ordered AlAs0.5Sb0.5 (F-43m, #216), -1% biaxial strain parallel to (001) by DFT-PBE => average electron effective mass 0.11 m0